Simulation summary

We ran r2SCAN ΔSCF on r2SCAN+rVV10 geometries on a C atom (in C12H15HfO; bonded to 3 C and Hf; one of 2 alike) of the adsorbed product of the step O-Hf(MeCp)2(OMe)* + H2O + H2O → O-Hf(MeCp)2(OH)* + MeOH + H2O (earlier: Hf(MeCp)2Me(OMe) binds at O-H and loses Me as CH4) on α-cristobalite SiO$_2$(101) surface with 4.9 single silanol groups per nm² (coverage 0.61 per nm²) (remark: not checked against measurements; the product may have lower forms) and found that its core-level C 1s binding-energy shift (relative to C bonded to 3 C and Hf in gaseous Hf(MeCp)2Me(OMe)) is 0.53 eV, its initial-state part of the C 1s shift (relative to C bonded to 3 C and Hf in gaseous Hf(MeCp)2Me(OMe)) is 1.04 eV and its final-state (screening) part of the C 1s shift (relative to C bonded to 3 C and Hf in gaseous Hf(MeCp)2Me(OMe)) is -0.51 eV. When an O atom (bonded to 1 In and 2 Zn; 3.27 Å from the defect) at an O vacancy holding one H (charge +1; as H on metal; the missing O was bonded to 2 In and 1 Ga; nearest metals Ga at 1.9 Å, In at 2.4 Å, In at 2.9 Å, Zn at 3.3 Å and Zn at 4.0 Å) in InGaZnO$_4$ (amorphous, low density, 4.75 g/cm³) is calculated with r²SCAN (remark: such values missed their lab check; a learned potential made the glass), the quadrupole coupling C_Q of ¹⁷O is 5.82 MHz and the field-gradient asymmetry η is 0.37.